* amorphous In-Ga-Zn oxide (In:Ga:Zn = 2:1:3), O atom (neighbours Zn at 1.98 Å (which has 4 O), In at 2.05 Å (4 O), In at 2.22 Å (6 O); 2.28 Å from the defect) at an O vacancy (charge +2; the missing O was bonded to 3 In and 1 Zn; nearest metals Zn at 2.1 Å, In at 2.2 Å, In at 2.4 Å, In at 2.6 Å and In at 3.5 Å): r2SCAN with a full core hole (remark: such values missed their lab check; a learned potential made the glass; includes a lasting rearrangement of the glass) O K-edge absorption onset shift relative to the same atom without the defect -0.08 eV, shift in the center of gravity of the O K-edge absorption relative to the same atom without the defect -0.23 eV
* amorphous oxide of Ga and Zn in the atomic ratio 2:1, O atom (bonded to 1 Ga and 2 Zn; 2.58 Å from the defect) at an O vacancy holding two H (charge 0; as two H on metals; the missing O was bonded to 3 Ga; nearest metals Ga at 1.8 Å, Ga at 2.1 Å, Ga at 2.2 Å, Zn at 3.4 Å and Ga at 3.5 Å): r2SCAN (remark: not checked against measurements; a learned potential made the glass; with the core hole its sign may differ) ΔE_B(O 1s, initial state) with respect to the pristine-film O average -0.42 eV, initial-state O 1s core-level shift (CLS) from the same atom's binding energy in the pristine structure 0.00 eV
* OH-terminated amorphous Ta2O5 (4.7 OH nm⁻²), surface Ta atom (bonded to 5 O, and to N of the adsorbate; 3.7 Å below the adsorbate-free surface's top heavy atom) beside intact adsorbed pyridine, coverage 0.79 per nm²: PBEsol ΔSCF on r2SCAN+rVV10 geometries (remark: its lab check passed, but had no case like this; one small patch, and a learned potential made the glass; the surface is metastable, as it has a lower form; less sure for a transition metal in a compound) Ta 4f7/2 BE shift from the substrate signal -0.27 eV
* amorphous indium gallium zinc oxide with an atomic ratio of In:Ga:Zn = 3:1:1, Zn atom (bonded to 4 O; to 5 O without the defect; 3.33 Å from the defect) at interstitial H (charge -1; as H on metal; nearest metals In at 1.8 Å, In at 2.0 Å, Ga at 3.2 Å, Zn at 3.3 Å and Ga at 3.5 Å): LAK on r2SCAN geometries (remark: such values missed their lab check; a learned potential made the glass; usually not the lowest form at this charge) C_Q (e²qQ/h) of ⁶⁷Zn -19.7 MHz
* gas-phase abstraction Rh(EtCp)(CO)2 + O → Rh(cyclo[C(CH2CH2)CHCHCHCH])(CO)2 + OH: transition-state theory with Eckart tunneling on PW6B95-D3(BJ)//ωB97X-D3(BJ) (remark: not checked against measurements; overstated, as the saddle lies below the reactants) log10 k_HPL at 100 °C (k in cm³/molecule/s) -9.3, log10 k_HPL at 200 °C (k in cm³/molecule/s) -9.6, log10 k_HPL at 300 °C (k in cm³/molecule/s) -9.9, log10 k_HPL at 400 °C (k in cm³/molecule/s) -10.2
* Ga2O3 with an amorphous structure, Ga atom (bonded to 4 O; 3.26 Å from the defect) at an O vacancy holding two H (charge +2; as one H on metal and a hydroxyl; the missing O was bonded to 3 Ga; nearest metals Ga at 1.8 Å, Ga at 1.8 Å, Ga at 2.3 Å, Ga at 2.9 Å and Ga at 3.3 Å): r2SCAN (remark: such values missed their lab check; a learned potential made the glass) ⁷¹Ga NMR quadrupolar coupling parameter C_Q 14.6 MHz, η (EFG) 0.55
* hafnium diboride (HfB2) [P6/mmm], vacancy-mediated silicon diffusion, on Hf's site, paired with a vacancy of Hf: RPBE on r2SCAN geometries (remark: not checked against measurements; may not be converged with the cell's size) solute–vacancy binding enthalpy at 0 K (positive when the pair is bound) 0.90 eV
* the reactant complex of the gas-phase abstraction Rh(EtCp)(cod) + OH → Rh(cyclo[C(CH2CH2)CHCHCHCH])(cod) + H2O, doublet; cod: 1,5-cyclooctadiene: ωB97X-D3(BJ) entropy relative to the separated reactants at 298 K and 1 bar -139.5 J/(mol K), length of the extra rhodium-oxygen bond connecting the two reaction partners 2.26 Å, MBO(Rh–O) for the additional bond between reactants 1 and 2 0.64, Hirshfeld charge of the first reactant fragment 0.35 e, net spin population on the first reactant fragment 0.74